First-principles data

Within DFT-PBE, rhombohedral TiBaO$_{3}$ (uniaxial strain ∥ [0001]: +2%, transverse dimensions constant) is found to have a static permittivity of 26.2. In the lab, unstrained TiBaO3 (trigonal perovskite, R3m) shows a static permittivity of 500 (173 to 203 K, approximate, below 100 MHz).
MgZnO2 [R3m] (+2.4% biaxial strain in the (0001) plane, other dimensions held) was studied in r²SCAN+D3(BJ)-ATM, where its static permittivity equals 7.7.
ZnCdS$_{2}$ [P3m1] was studied in DFT-PBEsol, where its static permittivity equals 9.4.
Within DFT-PBEsol, rhombohedral AlF$_{3}$ ((0001) plane strained biaxially by +2%) is found to have a static permittivity of 4.8. In experiments on unstrained AlF3 (R-3c), the static permittivity is 6.
HfSi2N4 [R3m] was studied in DFT-PBEsol, where its static permittivity equals 24.0.
Within DFT-PBEsol, LiNaO [P4/nmm] is found to have a static permittivity of 10.0.
Ca$_{2}$SrF$_{6}$ [P$\bar{3}$m1] (-3.6% (0001) biaxial strain, out-of-plane dimension fixed) was studied in DFT-PBEsol, where its static permittivity equals 6.7.
ZnSe was studied in DFT-PBEsol (remark: doubtful), where its static permittivity equals 10.3. Experimentally, it has a static permittivity of 9.1 (unclamped).
Within DFT-PBEsol, NbYO$_{4}$ [P2/c] ((010) plane strained biaxially by -2%) is found to have a static permittivity of 16.3.
Within PBE+D3(BJ), 1T-HfS$_{2}$ ((0001) plane strained biaxially by -3%) is found to have a static permittivity of 33.3. When unstrained HfS2 (CdI2 type, P-3m1) is measured, the static permittivity is 20.5 (in the basal plane, 298 K, infrared reflectance).
Within DFT-PBE, Al$_{5}$InAs$_{6}$ [P31m] is found to have a static permittivity of 12.3.
Within DFT-PBE, hexagonal La2O3 [P-3m1] (+0.5% biaxial strain in the (0001) plane) is found to have a static permittivity of 31.9. Experiment gives unstrained La2O3 (P-3m1) a static permittivity of 30 (approximate).